* m-Hf0.5Zr0.5O2 (111) slab in vacuum (P21/c, 5 cation layers), alternately stacked Hf and Zr planes, 2 F replacing one O at a coverage of 4 substitution(s) per 49 Å² cell on each face: r2SCAN+rVV10 (remark: not checked against measurements) average bond length of 3-fold coordinated O at the surface with the lower vacuum level 2.07 Å, Bader charge averaged over O sites bound to 3 cations on the face of lower vacuum level -1.29 e, average bond length of 4-fold coordinated O at the surface with the lower vacuum level 2.22 Å, Bader charge averaged over O sites bound to 4 cations on the face of lower vacuum level -1.35 e
* free-standing (110) slab of cubic (Fm-3m) ZrO2 with 8 cation layers, clean surface: r2SCAN+rVV10 (remark: not checked against measurements; the film left that phase as it relaxed, and what it became depends on the search) mean d(M–O_3c) at the surface 2.15 Å, Bader partial charge averaged over surface oxygen atoms bridging 3 cations -1.32 e
* unsupported (001) nanosheet comprising 6 cationic layers of t-HfO2 (P42/nmc), indices for (a, b, c) = (3.6, 3.6, 5.2) Å, 3 H2O(ads) per 25 Å² on each side: r2SCAN+rVV10 (remark: not checked against measurements; the film left that phase as it relaxed, and what it became depends on the search; some molecules are loosely bound and turn easily; sensitive to the arrangement of H) average bond length of 3-fold coordinated O at the surface with the higher vacuum level 2.07 Å, average Bader charge of 3-fold cation-coordinated oxygen at the higher-vacuum-level surface -1.30 e, mean d(cation–OH) for OH bonded to 1 cation on the face with higher E_vac 2.13 Å, mean Bader charge on OH coordinated to 1 cation on the higher-vacuum-level side -0.69 e, avg. bond length of OH bound to 2 cations (higher-E_vac face) 2.12 Å, avg. Bader charge of 2-fold cation-coordinated OH on the slab face with higher E_vac -0.67 e